Computed values

| Formula | Symmetry | Theory | aa component of the lattice thermal conductivity tensor at 300 K (BTE with r2SCAN force constants) [W/(m·K)] | Phonon thermal conductivity along b at 300 K from r²SCAN Boltzmann transport calculations [W/(m·K)] | Phonon thermal conductivity along the c axis at 300 K from r2SCAN Boltzmann transport calculations [W/(m·K)] | Phonon mean free path at 50% cumulative lattice thermal conductivity at 300 K (BTE, r2SCAN) [nm] | r2SCAN-BTE orientationally averaged lattice thermal conductivity at 300 K in the isotopically pure limit [W/(m·K)] | Four-phonon contribution to the total scattering rate of heat-carrying phonons at 300 K (BTE, r2SCAN) [%] |
|---|---|---|---|---|---|---|---|---|
| thallium indium sulfide-III | P6₃/mmc | r²SCAN+rVV10 | 1.83 | 1.83 | 1.30 | 7.9 | 1.66 | 14.0 |